low-density amorphous InGaZnO4 (5.53 g/cm³), In atom (with a share of the trapped electrons; neighbours O at 2.10, 2.18, 2.34 and 2.35 Å; nearest metal In at 3.03 Å; 3.65 Å from the defect) at interstitial H (charge -1; as a hydroxyl; nearest metals Ga at 2.4 Å, In at 2.8 Å, In at 2.8 Å, Ga at 2.9 Å and Zn at 2.9 Å) by DFT (r2SCAN) (remark: a learned potential made the glass; it may ionize in a larger cell; metals trap two of the electrons, and in HSE06 such forms are almost never as stable as charge +1; includes a lasting rearrangement of the glass) → excess s-electron population in the atomic sphere over that of the same atom in the absence of the defect 0.13
amorphous oxide of In and Ga in the atomic ratio 1:2, In atom (with a share of the trapped electrons; neighbours O at 2.07, 2.13, 2.18 and 2.37 Å; nearest metal In at 2.88 Å; 2.19 Å from the defect) at an O vacancy holding one H (charge -1; as H on metal; the missing O was bonded to 4 In; nearest metals In at 2.0 Å, In at 2.1 Å, In at 2.2 Å, In at 2.8 Å and Ga at 3.3 Å) by DFT (r2SCAN) (remark: a learned potential made the glass; metals trap two of the electrons, and in HSE06 such forms are almost never as stable as charge +1) → excess s-electron population in the atomic sphere over that of the same atom in the absence of the defect 0.08
amorphous In2O3, In atom (with a share of the trapped electrons; neighbours O at 2.07, 2.08 and 2.16 Å; nearest metal In at 3.05 Å; 1.76 Å from the defect) at an O vacancy (charge 0; the missing O was bonded to 4 In; nearest metals In at 1.8 Å, In at 2.2 Å, In at 2.9 Å, In at 3.0 Å and In at 3.1 Å) by DFT (r2SCAN) (remark: a learned potential made the glass; it may ionize in a larger cell; includes a lasting rearrangement of the glass) → excess s-electron population in the atomic sphere over that of the same atom in the absence of the defect 0.16
amorphous indium gallium zinc oxide with an atomic ratio of In:Ga:Zn = 5:1:6, In atom (with a share of the trapped electrons; neighbours O at 2.08, 2.16 and 2.19 Å; H at 2.24 Å; nearest metal Zn at 2.56 Å; 1.97 Å from the defect) at an O vacancy holding one H (charge -1; as H on metal; the missing O was bonded to 2 In and 2 Zn; nearest metals Zn at 1.8 Å, In at 2.0 Å, Zn at 2.3 Å, In at 2.7 Å and In at 3.7 Å) by DFT (r2SCAN) (remark: a learned potential made the glass; it may ionize in a larger cell; metals trap two of the electrons, and in HSE06 such forms are almost never as stable as charge +1) → excess s-electron population in the atomic sphere over that of the same atom in the absence of the defect 0.12
amorphous indium gallium zinc oxide with an atomic ratio of In:Ga:Zn = 3:1:2, In atom (with a share of the trapped electrons; neighbours O at 2.18, 2.21, 2.27, 2.29 and 2.33 Å; nearest metal In at 2.88 Å; 3.69 Å from the defect) at interstitial H (charge -1; as a hydroxyl; nearest metals Zn at 2.3 Å, Zn at 2.5 Å, In at 2.8 Å, In at 2.8 Å and Zn at 2.9 Å) by DFT (r2SCAN) (remark: a learned potential made the glass; it may ionize in a larger cell; metals trap two of the electrons, and in HSE06 such forms are almost never as stable as charge +1) → excess s-electron population in the atomic sphere over that of the same atom in the absence of the defect 0.10
amorphous oxide of Ga and Zn in the atomic ratio 1:2, Zn atom (with a share of the trapped electrons; neighbours O at 2.07, 2.07 and 2.15 Å; nearest metal Ga at 2.39 Å; 3.21 Å from the defect) at an O vacancy holding one H (charge -1; as H on metal; the missing O was bonded to 2 Ga and 2 Zn; nearest metals Ga at 1.8 Å, Zn at 2.6 Å, Zn at 2.8 Å, Zn at 3.3 Å and Zn at 3.4 Å) by DFT (r2SCAN) (remark: a learned potential made the glass; metals trap two of the electrons, and in HSE06 such forms are almost never as stable as charge +1; includes a lasting rearrangement of the glass) → excess s-electron population in the atomic sphere over that of the same atom in the absence of the defect 0.09
amorphous indium gallium zinc oxide with an atomic ratio of In:Ga:Zn = 1:2:1, In atom (with a share of the trapped electrons; neighbours O at 2.09, 2.18, 2.24, 2.33 and 2.39 Å; nearest metal Ga at 2.59 Å; 1.96 Å from the defect) at an O vacancy (charge 0; the missing O was bonded to 1 In, 1 Ga and 1 Zn; nearest metals Ga at 1.6 Å, Zn at 1.8 Å, In at 2.0 Å, Zn at 3.4 Å and Ga at 3.5 Å) by DFT (r2SCAN) (remark: a learned potential made the glass) → excess s-electron population in the atomic sphere over that of the same atom in the absence of the defect 0.07
amorphous indium gallium zinc oxide with an atomic ratio of In:Ga:Zn = 5:1:3, In atom (with a share of the trapped electrons; neighbours O at 2.10, 2.17, 2.18, 2.41 and 2.41 Å; nearest metal In at 3.04 Å; 2.58 Å from the defect) at an O vacancy holding one H (charge -1; as H on metal; the missing O was bonded to 3 In and 1 Zn; nearest metals In at 1.7 Å, Zn at 2.1 Å, In at 2.5 Å, In at 2.6 Å and In at 3.4 Å) by DFT (r2SCAN) (remark: a learned potential made the glass; it may ionize in a larger cell; metals trap two of the electrons, and in HSE06 such forms are almost never as stable as charge +1) → excess s-electron population in the atomic sphere over that of the same atom in the absence of the defect 0.06
amorphous indium gallium zinc oxide with an atomic ratio of In:Ga:Zn = 2:3:1, In atom (with a share of the trapped electrons; neighbours O at 2.13, 2.20, 2.21 and 2.32 Å; nearest metal Ga at 2.70 Å; 2.87 Å from the defect) at interstitial H (charge -1; as a hydroxyl; nearest metals Zn at 2.5 Å, Ga at 2.6 Å, In at 2.8 Å, In at 2.9 Å and In at 3.0 Å) by DFT (r2SCAN) (remark: a learned potential made the glass; metals trap two of the electrons, and in HSE06 such forms are almost never as stable as charge +1; includes a lasting rearrangement of the glass) → excess s-electron population in the atomic sphere over that of the same atom in the absence of the defect 0.10
amorphous In-Ga-Zn oxide (In:Ga:Zn = 4:2:3), In atom (with a share of the trapped electrons; neighbours O at 2.07, 2.09, 2.13 and 2.61 Å; nearest metal In at 2.75 Å; 3.02 Å from the defect) at interstitial H (charge -1; as a hydroxyl; nearest metals In at 2.6 Å, In at 2.7 Å, In at 3.0 Å, Zn at 3.0 Å and In at 3.2 Å) by DFT (r2SCAN) (remark: a learned potential made the glass; metals trap two of the electrons, and in HSE06 such forms are almost never as stable as charge +1) → excess s-electron population in the atomic sphere over that of the same atom in the absence of the defect 0.10
non-crystalline Ga2O3, Ga atom (with a share of the trapped electrons; neighbours O at 1.89, 1.95 and 1.96 Å; nearest metal Ga at 2.42 Å; 3.6 Å from the defect) at interstitial H (charge -1; as a hydroxyl; nearest metals Ga at 2.6 Å, Ga at 2.6 Å, Ga at 2.8 Å, Ga at 2.9 Å and Ga at 3.1 Å) by DFT (r2SCAN) (remark: a learned potential made the glass; metals trap two of the electrons, and in HSE06 such forms are almost never as stable as charge +1; includes a lasting rearrangement of the glass) → excess s-electron population in the atomic sphere over that of the same atom in the absence of the defect 0.11
amorphous indium gallium zinc oxide with an atomic ratio of In:Ga:Zn = 2:1:1, Ga atom (with a share of the trapped electrons; neighbours O at 1.85, 1.87 and 1.96 Å; nearest metal In at 2.74 Å; 3.33 Å from the defect) at interstitial H (charge -1; as a hydroxyl; nearest metals In at 2.5 Å, In at 2.7 Å, Zn at 2.7 Å, In at 2.8 Å and Ga at 3.0 Å) by DFT (r2SCAN) (remark: a learned potential made the glass; metals trap two of the electrons, and in HSE06 such forms are almost never as stable as charge +1; includes a lasting rearrangement of the glass) → excess s-electron population in the atomic sphere over that of the same atom in the absence of the defect 0.06
amorphous oxide of In and Zn in the atomic ratio 1:5, Zn atom (with a share of the trapped electrons; neighbours O at 1.95 and 2.00 Å; nearest metal Zn at 2.42 Å; 1.94 Å from the defect) at an O vacancy holding one H (charge -1; as H on metal; the missing O was bonded to 4 Zn; nearest metals Zn at 1.8 Å, Zn at 1.9 Å, Zn at 2.2 Å, Zn at 2.8 Å and Zn at 3.4 Å) by DFT (r2SCAN) (remark: a learned potential made the glass; it may ionize in a larger cell; metals trap two of the electrons, and in HSE06 such forms are almost never as stable as charge +1) → excess s-electron population in the atomic sphere over that of the same atom in the absence of the defect 0.12
amorphous oxide of Ga and Zn in the atomic ratio 2:1, Ga atom (with a share of the trapped electrons; neighbours O at 1.90, 1.95 and 1.95 Å; nearest metal Ga at 2.50 Å; 1.09 Å from the defect) at an O vacancy holding one H (charge -1; as H on metal; the missing O was bonded to 2 Ga and 2 Zn; nearest metals Ga at 1.1 Å, Ga at 1.7 Å, Zn at 2.5 Å, Ga at 3.2 Å and Zn at 3.4 Å) by DFT (r2SCAN) (remark: a learned potential made the glass; metals trap two of the electrons, and in HSE06 such forms are almost never as stable as charge +1; includes a lasting rearrangement of the glass) → excess s-electron population in the atomic sphere over that of the same atom in the absence of the defect 0.16
amorphous indium gallium zinc oxide with an atomic ratio of In:Ga:Zn = 1:3:2, In atom (with a share of the trapped electrons; neighbours O at 2.19, 2.23, 2.35, 2.45 and 2.55 Å; nearest metal Zn at 2.72 Å; 2.04 Å from the defect) at an O vacancy (charge 0; the missing O was bonded to 1 In, 1 Ga and 1 Zn; nearest metals Zn at 1.7 Å, In at 2.0 Å, Ga at 2.6 Å, Zn at 3.2 Å and Ga at 3.6 Å) by DFT (r2SCAN) (remark: a learned potential made the glass) → excess s-electron population in the atomic sphere over that of the same atom in the absence of the defect 0.12
amorphous In-Ga oxide (In:Ga = 2:1), In atom (with a share of the trapped electrons; neighbours O at 2.07, 2.18, 2.27 and 2.62 Å; nearest metal In at 2.78 Å; 2.53 Å from the defect) at interstitial H (charge -1; as a hydroxyl; nearest metals Ga at 2.4 Å, In at 2.5 Å, Ga at 2.6 Å, In at 2.6 Å and In at 2.7 Å) by DFT (r2SCAN) (remark: a learned potential made the glass; metals trap two of the electrons, and in HSE06 such forms are almost never as stable as charge +1) → excess s-electron population in the atomic sphere over that of the same atom in the absence of the defect 0.17
amorphous indium gallium zinc oxide with an atomic ratio of In:Ga:Zn = 4:1:1, Zn atom (with a share of the trapped electrons; neighbours O at 1.88 and 1.94 Å; nearest metal In at 2.60 Å; 4.47 Å from the defect) at interstitial H (charge -1; as a hydroxyl; nearest metals Zn at 2.5 Å, In at 2.8 Å, In at 2.8 Å, Ga at 3.0 Å and Ga at 3.1 Å) by DFT (r2SCAN) (remark: a learned potential made the glass; it may ionize in a larger cell; metals trap two of the electrons, and in HSE06 such forms are almost never as stable as charge +1) → excess s-electron population in the atomic sphere over that of the same atom in the absence of the defect 0.13
amorphous indium gallium zinc oxide with an atomic ratio of In:Ga:Zn = 1:3:6, Ga atom (with a share of the trapped electrons; neighbours O at 1.82, 1.90 and 1.92 Å; nearest metal Ga at 2.36 Å; 2.64 Å from the defect) at an O vacancy (charge 0; the missing O was bonded to 1 Ga and 3 Zn; nearest metals Zn at 2.1 Å, Zn at 2.1 Å, Zn at 2.5 Å, Ga at 2.6 Å and Ga at 3.1 Å) by DFT (r2SCAN) (remark: a learned potential made the glass) → excess s-electron population in the atomic sphere over that of the same atom in the absence of the defect 0.08
amorphous In-Ga oxide (In:Ga = 3:1), Ga atom (with a share of the trapped electrons; neighbours O at 1.91, 1.94 and 2.02 Å; nearest metal In at 2.91 Å; 1.58 Å from the defect) at an O vacancy (charge 0; the missing O was bonded to 2 In and 1 Ga; nearest metals Ga at 1.6 Å, In at 2.2 Å, In at 2.6 Å, Ga at 3.0 Å and In at 3.6 Å) by DFT (r2SCAN) (remark: a learned potential made the glass) → excess s-electron population in the atomic sphere over that of the same atom in the absence of the defect 0.12
amorphous In-Ga-Zn oxide (In:Ga:Zn = 2:1:3), In atom (with a share of the trapped electrons; neighbours O at 2.07, 2.19, 2.24 and 2.34 Å; nearest metal In at 2.98 Å; 3.42 Å from the defect) at an O vacancy holding one H (charge -1; as H on metal; the missing O was bonded to 2 In and 1 Zn; nearest metals Zn at 1.8 Å, In at 2.1 Å, In at 2.3 Å, In at 3.3 Å and In at 3.4 Å) by DFT (r2SCAN) (remark: a learned potential made the glass; metals trap two of the electrons, and in HSE06 such forms are almost never as stable as charge +1; includes a lasting rearrangement of the glass) → excess s-electron population in the atomic sphere over that of the same atom in the absence of the defect 0.09
amorphous indium gallium zinc oxide with an atomic ratio of In:Ga:Zn = 1:1:4, Ga atom (with a share of the trapped electrons; neighbours O at 1.83, 1.90 and 1.95 Å; nearest metal Zn at 2.44 Å; 2.75 Å from the defect) at an O vacancy holding one H (charge -1; as H on metal; the missing O was bonded to 2 Ga and 1 Zn; nearest metals Ga at 1.8 Å, Zn at 1.9 Å, Ga at 2.7 Å, Ga at 3.1 Å and Ga at 3.4 Å) by DFT (r2SCAN) (remark: a learned potential made the glass; it may ionize in a larger cell; metals trap two of the electrons, and in HSE06 such forms are almost never as stable as charge +1) → excess s-electron population in the atomic sphere over that of the same atom in the absence of the defect 0.11
amorphous indium gallium zinc oxide with an atomic ratio of In:Ga:Zn = 1:4:1, In atom (with a share of the trapped electrons; neighbours O at 2.13, 2.24 and 2.24 Å; nearest metal In at 2.82 Å; 2.6 Å from the defect) at interstitial H (charge -1; as a hydroxyl; nearest metals Ga at 2.4 Å, Ga at 2.5 Å, In at 2.6 Å, Ga at 2.7 Å and In at 2.9 Å) by DFT (r2SCAN) (remark: a learned potential made the glass; metals trap two of the electrons, and in HSE06 such forms are almost never as stable as charge +1; includes a lasting rearrangement of the glass) → excess s-electron population in the atomic sphere over that of the same atom in the absence of the defect 0.22
amorphous In-Ga-Zn oxide (In:Ga:Zn = 3:2:1), In atom (with a share of the trapped electrons; neighbours O at 2.10, 2.25, 2.33 and 2.40 Å; nearest metal In at 2.82 Å; 2.94 Å from the defect) at interstitial H (charge -1; as a hydroxyl; nearest metals In at 2.6 Å, In at 2.7 Å, In at 2.9 Å, In at 2.9 Å and Ga at 3.2 Å) by DFT (r2SCAN) (remark: a learned potential made the glass; it may ionize in a larger cell; metals trap two of the electrons, and in HSE06 such forms are almost never as stable as charge +1) → excess s-electron population in the atomic sphere over that of the same atom in the absence of the defect 0.17
amorphous oxide of Ga and Zn in the atomic ratio 5:1, Ga atom (with a share of the trapped electrons; neighbours O at 1.88, 1.91 and 2.01 Å; nearest metal Ga at 2.64 Å; 1.57 Å from the defect) at an O vacancy (charge 0; the missing O was bonded to 3 Ga; nearest metals Ga at 1.6 Å, Ga at 1.6 Å, Ga at 2.3 Å, Ga at 3.3 Å and Ga at 3.7 Å) by DFT (r2SCAN) (remark: a learned potential made the glass) → excess s-electron population in the atomic sphere over that of the same atom in the absence of the defect 0.10